Computed values

When the 16-formula-unit anatase TiO2 supercell with 1 S substituted for O (stress-free, space group P1, the ideal anatase cell's axes a ≤ b) is calculated with PBEsol (remark: not checked against measurements; functionals give different space groups), the a-axis length is 3.775 angstrom, the lattice parameter b is 3.807 angstrom, the lattice parameter c is 9.608 angstrom, the V_cell/Z is 34.52 Å^3 and the maximum deviation from 90° of the angles between lattice vectors is 0.4 °.
We ran PBEsol on an anatase-type TiO2–SnO2 superlattice with (001) stacking (repeat unit of 5 then 1 cation planes, zero applied stress, space group I-4m2, ideal anatase parent-cell axes, a ≤ b) (remark: not checked against measurements) and found that its a-axis length is 3.794 angstrom, its lattice parameter b is 3.794 angstrom, its lattice parameter c is 9.793 angstrom and its V_cell/Z is 35.24 Å^3.
When layered hexagonal (held flat) AlN with Ga on 16.7% of the cation sites and Y on 16.7% of the cation sites (stress-free, one quasi-random Al32Ga8Y8N48 cell) is calculated with PBEsol (remark: not checked against measurements), the cell length a is 3.418 angstrom and the lattice constant c is 4.412 angstrom.
When rs-AlN with 8.33 cation% Li and 16.7 cation% Hf (unstressed, disorder represented by a single Al36Hf8Li4N48 quasirandom cell) is calculated with LDA (remark: not checked against measurements), the cell length a is 4.139 angstrom.
When layered hexagonal (held flat) Al0.67Sc0.33N with Ca on 2.08% of the cation sites and Si on 2.08% of the cation sites (stress-free, one quasi-random Al30Sc16SiCaN48 cell) is calculated with r2SCAN+rVV10 (remark: not checked against measurements), the cell length a is 3.444 angstrom and the lattice constant c is 4.281 angstrom.
When layered hexagonal (held flat) AlN with Mg on 8.33% of the cation sites and Zr on 8.33% of the cation sites (clamped to the wurtzite phase's (0001) plane at +1% biaxial strain, one quasi-random Al40Mg4Zr4N48 cell) is calculated with LDA (remark: not checked against measurements), the cell length a is 3.190 angstrom and the lattice constant c is 4.381 angstrom.
When rs-GaN with 8.33 cation% Be and 8.33 cation% Hf (unstressed, disorder represented by a single Ga40Be4Hf4N48 quasirandom cell) is calculated with PBEsol (remark: not checked against measurements), the cell length a is 4.254 angstrom.
When a (110) superlattice of perovskite SrTiO3 and SrHfO3 (2 and 2 cation planes in turn, stress-free, space group Pc, pseudocubic axes a ≤ b) is calculated with PBEsol (remark: not checked against measurements), the a-axis length is 3.977 angstrom, the lattice parameter b is 3.977 angstrom, the lattice parameter c is 4.026 angstrom, the V_cell/Z is 63.68 Å^3 and the mean bridging-anion bond angle between neighbouring octahedra is 161.6 °.
When polar orthorhombic (Pca21) Hf0.5Zr0.5O2 with K on 6.25% of the cation sites and compensating vacancies on 4.69% of the O sites (stress-free, one quasi-random Hf15Zr15K2O61 cell) is calculated with LDA (remark: not checked against measurements; a more distorted form of the stress-free polar phase is lower), the cell length a is 5.216 angstrom, the lattice constant b is 4.982 angstrom and the lattice constant c is 5.067 angstrom.
When germanium-doped, cation-deficient ZnO, hexagonal BN-like polymorph with planarity enforced, 2.08% dopant and 2.08% compensating vacancies on cation sites (unstressed, disorder represented by a single Zn46GeO48 quasirandom cell) is calculated with PBEsol (remark: not checked against measurements), the cell length a is 3.412 angstrom and the lattice constant c is 4.476 angstrom.
We ran PBEsol on polar Pca2₁ ZrO2 with cation-site fractions of 6.25% Ge and 6.25% Ti (unstressed, disorder represented by a single Zr28Ge2Ti2O64 quasirandom cell) (remark: not checked against measurements; the polar phase is strongly distorted) and found that its cell length a is 5.278 angstrom, its lattice constant b is 5.008 angstrom and its lattice constant c is 5.047 angstrom.
When zinc blende AlN with Mg on 37.5% of the cation sites and Mo on 12.5% of the cation sites (stress-free, one quasi-random Al24Mg18Mo6N48 cell) is calculated with LDA (remark: not checked against measurements), the cell length a is 4.506 angstrom.
We ran r2SCAN+rVV10 on wurtzite GaN co-doped with Sr (25% of cation sites) and Ti (25% of cation sites) (unstressed, disorder represented by a single Ga24Sr12Ti12N48 quasirandom cell) (remark: not checked against measurements) and found that its cell length a is 3.412 angstrom and its lattice constant c is 5.347 angstrom.
When a SrTiO3-based perovskite alloy with 4 Ba on the Sr sublattice and 4 Zr on the Ti sublattice per 8 formula units (single quasirandom supercell with P1 symmetry at zero stress, pseudocubic axes a, b, c from shortest to longest) is calculated with r2SCAN+rVV10 (remark: not checked against measurements), the a-axis length is 4.043 angstrom, the lattice parameter b is 4.067 angstrom, the lattice parameter c is 4.068 angstrom, the V_cell/Z is 66.90 Å^3, the mean bridging-anion bond angle between neighbouring octahedra is 168.3 ° and the maximum deviation from 90° of the angles between lattice vectors is 0.1 °.
We ran r2SCAN+rVV10 on GaN in the layered hexagonal phase constrained to stay flat, with P replacing 4.17% of the anions (relaxed lattice, Ga48P2N46 simulation cell) (remark: not checked against measurements) and found that its cell length a is 3.320 angstrom and its lattice constant c is 4.820 angstrom.
When InAs (F-43m) (at a constant hydrostatic pressure of 4 GPa) is calculated with r2SCAN, the cell length a is 5.988 angstrom. In the lab, InAs (cubic, F-43m) at ambient pressure shows a = 6.04 Å.
We ran PBEsol on perovskite (BaZrO3)_8 containing 4 substitutional Hf at Zr positions (one quasirandom cell at its zero-stress lattice parameters, P2/m space group, pseudocubic axes ordered a ≤ b ≤ c) (remark: not checked against measurements; its symmetry isn't settled) and found that its a-axis length is 4.164 angstrom, its lattice parameter b is 4.164 angstrom, its lattice parameter c is 4.176 angstrom, its V_cell/Z is 72.41 Å^3 and its mean bridging-anion bond angle between neighbouring octahedra is 174.4 °.
When rock salt Al0.75Sc0.25N with C on 4.17% of the anion sites and O on 4.17% of the anion sites (unstressed, disorder represented by a single Al36Sc12C2N44O2 quasirandom cell) is calculated with LDA (remark: not checked against measurements), the cell length a is 4.146 angstrom.
When rock salt ZnO with Se on 8.33% of the anion sites (relaxed lattice, Zn48O44Se4 simulation cell) is calculated with r2SCAN+rVV10 (remark: not checked against measurements), the cell length a is 4.404 angstrom.
When polar Pca2₁ ZrO2 with cation-site fractions of 3.12% La and 3.12% V (unstressed, disorder represented by a single Zr30LaVO64 quasirandom cell) is calculated with HSE06 (remark: not checked against measurements), the cell length a is 5.314 angstrom, the lattice constant b is 5.071 angstrom and the lattice constant c is 5.102 angstrom.
When sphalerite-structure AlN:(Li,P) with 4.17 at.% Li and 4.17 at.% P relative to all cations (unstressed, disorder represented by a single Al44Li2P2N48 quasirandom cell) is calculated with r2SCAN+rVV10 (remark: not checked against measurements), the cell length a is 4.359 angstrom.
We ran LDA on perovskite BaZrO3 with 1 Bi_Ba and 1 Li_Ba substitutions in 8 formula units (lowest-energy configuration found, zero stress, space group P4mm, pseudocubic axes with a ≤ b ≤ c) (remark: not checked against measurements) and found that its a-axis length is 4.136 angstrom, its lattice parameter b is 4.136 angstrom, its lattice parameter c is 4.141 angstrom, its V_cell/Z is 70.83 Å^3 and its mean bridging-anion bond angle between neighbouring octahedra is 167.1 °.
We ran LDA on zinc blende Zn0.67Mg0.33O with Ca on 8.33% of the cation sites (stress-free, one quasi-random Zn28Mg16Ca4O48 cell) (remark: not checked against measurements) and found that its cell length a is 4.544 angstrom.
We ran LDA on perovskite (BaZrO3)_8 containing 6 substitutional Sn at Zr positions (one quasirandom cell at its zero-stress lattice parameters, P4/mmm space group, pseudocubic axes ordered a ≤ b ≤ c) (remark: not checked against measurements; its symmetry isn't settled) and found that its a-axis length is 4.095 angstrom, its lattice parameter b is 4.095 angstrom, its lattice parameter c is 4.114 angstrom, its V_cell/Z is 69.00 Å^3 and its mean bridging-anion bond angle between neighbouring octahedra is 180.0 °.